First-principles data

[r2SCAN+rVV10] ordered NBr0.5Cl0.5 (C2/c): average atomic basin volume of nitrogen from Bader analysis = 18.9 Å^3, average atomic basin volume of bromine from Bader analysis = 32.0 Å^3, average atomic basin volume of chlorine from Bader analysis = 29.3 Å^3
[r²SCAN] Ag2Zn4Al3 (C2/m): average atomic basin volume of silver from Bader analysis = 19.3 Å^3, average atomic basin volume of zinc from Bader analysis = 16.4 Å^3, average atomic basin volume of aluminum from Bader analysis = 12.5 Å^3
[r²SCAN] ordered YSe0.5S0.5 (R-3m): average atomic basin volume of yttrium from Bader analysis = 15.8 Å^3, average atomic basin volume of selenium from Bader analysis = 31.7 Å^3, average atomic basin volume of sulfur from Bader analysis = 27.0 Å^3
[r²SCAN] ZrUK2S4 (P2/m): average atomic basin volume of potassium from Bader analysis = 20.4 Å^3, average atomic basin volume of uranium from Bader analysis = 20.8 Å^3, average atomic basin volume of zirconium from Bader analysis = 14.3 Å^3, average atomic basin volume of sulfur from Bader analysis = 30.1 Å^3
[r2SCAN+U] Na2Ba3Cr4F20 (P21/c): average atomic basin volume of sodium from Bader analysis = 8.4 Å^3, average atomic basin volume of barium from Bader analysis = 23.5 Å^3, average atomic basin volume of chromium from Bader analysis = 7.4 Å^3, average atomic basin volume of fluorine from Bader analysis = 14.2 Å^3
[r²SCAN] CuU2Sb4 (P-4m2): average atomic basin volume of uranium from Bader analysis = 22.7 Å^3, average atomic basin volume of copper from Bader analysis = 15.0 Å^3, average atomic basin volume of antimony from Bader analysis = 29.8 Å^3
[r2SCAN+rVV10] C12H9EuN2O8 (Cc): average atomic basin volume of nitrogen from Bader analysis = 12.4 Å^3, average atomic basin volume of hydrogen from Bader analysis = 4.0 Å^3, average atomic basin volume of europium from Bader analysis = 15.0 Å^3, average atomic basin volume of carbon from Bader analysis = 8.7 Å^3, average atomic basin volume of oxygen from Bader analysis = 17.1 Å^3
[r²SCAN] Ga3Zn2Mg2 (C2/m): average atomic basin volume of magnesium from Bader analysis = 7.1 Å^3, average atomic basin volume of zinc from Bader analysis = 23.3 Å^3, average atomic basin volume of gallium from Bader analysis = 21.4 Å^3
[r2SCAN+rVV10] HfHgTl2Cl6 (R3): average atomic basin volume of thallium from Bader analysis = 31.4 Å^3, average atomic basin volume of mercury from Bader analysis = 46.9 Å^3, average atomic basin volume of hafnium from Bader analysis = 11.3 Å^3, average atomic basin volume of chlorine from Bader analysis = 31.4 Å^3
[r2SCAN+rVV10] NpBiRb2Se4 (P2/m): average atomic basin volume of rubidium from Bader analysis = 28.6 Å^3, average atomic basin volume of bismuth from Bader analysis = 24.3 Å^3, average atomic basin volume of neptunium from Bader analysis = 22.6 Å^3, average atomic basin volume of selenium from Bader analysis = 37.8 Å^3
[r²SCAN] Pd2Ni2Zr2HfAs4 (Pm): average atomic basin volume of hafnium from Bader analysis = 13.8 Å^3, average atomic basin volume of zirconium from Bader analysis = 13.7 Å^3, average atomic basin volume of nickel from Bader analysis = 13.3 Å^3, average atomic basin volume of palladium from Bader analysis = 18.9 Å^3, average atomic basin volume of arsenic from Bader analysis = 21.0 Å^3
[r²SCAN] Y4AuZn2Al (R-3m): average atomic basin volume of yttrium from Bader analysis = 17.0 Å^3, average atomic basin volume of gold from Bader analysis = 33.9 Å^3, average atomic basin volume of zinc from Bader analysis = 25.9 Å^3, average atomic basin volume of aluminum from Bader analysis = 30.3 Å^3
[r²SCAN] HgAcRbO3 (P2_1/m): average atomic basin volume of rubidium from Bader analysis = 27.4 Å^3, average atomic basin volume of mercury from Bader analysis = 32.4 Å^3, average atomic basin volume of actinium from Bader analysis = 23.3 Å^3, average atomic basin volume of oxygen from Bader analysis = 18.3 Å^3
[r²SCAN] Pd9Ag2Sb (P4/mmm): average atomic basin volume of palladium from Bader analysis = 15.7 Å^3, average atomic basin volume of silver from Bader analysis = 15.1 Å^3, average atomic basin volume of antimony from Bader analysis = 16.4 Å^3
[r²SCAN] ordered Ta0.6875Nb0.3125 (Pm): average atomic basin volume of tantalum from Bader analysis = 18.4 Å^3, average atomic basin volume of niobium from Bader analysis = 17.1 Å^3
[r2SCAN+rVV10] C7H9LiO9S (P-1): average atomic basin volume of lithium from Bader analysis = 3.2 Å^3, average atomic basin volume of hydrogen from Bader analysis = 2.5 Å^3, average atomic basin volume of carbon from Bader analysis = 8.6 Å^3, average atomic basin volume of oxygen from Bader analysis = 17.2 Å^3, average atomic basin volume of sulfur from Bader analysis = 5.1 Å^3
[r²SCAN] SnAlAu2 (P2_1/m): average atomic basin volume of gold from Bader analysis = 24.7 Å^3, average atomic basin volume of aluminum from Bader analysis = 7.5 Å^3, average atomic basin volume of tin from Bader analysis = 20.7 Å^3
[r²SCAN] Be2RaP2 (I4/mmm): average atomic basin volume of radium from Bader analysis = 27.7 Å^3, average atomic basin volume of beryllium from Bader analysis = 2.4 Å^3, average atomic basin volume of phosphorus from Bader analysis = 31.0 Å^3
[r²SCAN] La2Ni4CuP3 (P-4m2): average atomic basin volume of lanthanum from Bader analysis = 19.2 Å^3, average atomic basin volume of nickel from Bader analysis = 12.5 Å^3, average atomic basin volume of copper from Bader analysis = 12.8 Å^3, average atomic basin volume of phosphorus from Bader analysis = 17.5 Å^3
[r²SCAN] NiRh4Pt4 (I4/mmm): average atomic basin volume of nickel from Bader analysis = 10.2 Å^3, average atomic basin volume of rhodium from Bader analysis = 13.6 Å^3, average atomic basin volume of platinum from Bader analysis = 15.9 Å^3
[r2SCAN+rVV10] Nb6CaCs2Cl18 (R-3): average atomic basin volume of cesium from Bader analysis = 34.6 Å^3, average atomic basin volume of calcium from Bader analysis = 13.4 Å^3, average atomic basin volume of niobium from Bader analysis = 13.8 Å^3, average atomic basin volume of chlorine from Bader analysis = 27.3 Å^3
[r2SCAN+rVV10] Ba7BiS5 (Cmcm): average atomic basin volume of barium from Bader analysis = 30.4 Å^3, average atomic basin volume of bismuth from Bader analysis = 61.4 Å^3, average atomic basin volume of sulfur from Bader analysis = 37.7 Å^3
[r²SCAN] Cu8SrP4 (I4/m): average atomic basin volume of strontium from Bader analysis = 19.8 Å^3, average atomic basin volume of copper from Bader analysis = 11.9 Å^3, average atomic basin volume of phosphorus from Bader analysis = 19.6 Å^3
[r²SCAN] Sn3In2Sr (C2/c): average atomic basin volume of strontium from Bader analysis = 20.1 Å^3, average atomic basin volume of indium from Bader analysis = 28.4 Å^3, average atomic basin volume of tin from Bader analysis = 31.3 Å^3
[r²SCAN] YGe (I4_1/amd): average atomic basin volume of yttrium from Bader analysis = 16.9 Å^3, average atomic basin volume of germanium from Bader analysis = 28.8 Å^3
[r2SCAN+rVV10] SmNa3Br6 (R-3): average atomic basin volume of sodium from Bader analysis = 9.7 Å^3, average atomic basin volume of samarium from Bader analysis = 18.1 Å^3, average atomic basin volume of bromine from Bader analysis = 42.9 Å^3
[r²SCAN] Sc6PtSe5 (C2/m): average atomic basin volume of platinum from Bader analysis = 33.2 Å^3, average atomic basin volume of scandium from Bader analysis = 11.3 Å^3, average atomic basin volume of selenium from Bader analysis = 29.8 Å^3
[r²SCAN] IrMg8Ge2 (C2/m): average atomic basin volume of magnesium from Bader analysis = 7.4 Å^3, average atomic basin volume of iridium from Bader analysis = 60.7 Å^3, average atomic basin volume of germanium from Bader analysis = 46.4 Å^3
[r²SCAN] InAg2La (P6_3/mmc): average atomic basin volume of lanthanum from Bader analysis = 23.1 Å^3, average atomic basin volume of silver from Bader analysis = 23.4 Å^3, average atomic basin volume of indium from Bader analysis = 26.4 Å^3
[r²SCAN] SrNi2Ga2 (Fddd): average atomic basin volume of strontium from Bader analysis = 18.9 Å^3, average atomic basin volume of nickel from Bader analysis = 17.4 Å^3, average atomic basin volume of gallium from Bader analysis = 19.8 Å^3
[r²SCAN] AuAgSr2 (Pmc2_1): average atomic basin volume of strontium from Bader analysis = 22.3 Å^3, average atomic basin volume of silver from Bader analysis = 36.9 Å^3, average atomic basin volume of gold from Bader analysis = 39.9 Å^3
[r2SCAN+U] Cu2BiLiO4 (P4/nmm): average atomic basin volume of lithium from Bader analysis = 3.0 Å^3, average atomic basin volume of bismuth from Bader analysis = 21.0 Å^3, average atomic basin volume of copper from Bader analysis = 11.4 Å^3, average atomic basin volume of oxygen from Bader analysis = 13.4 Å^3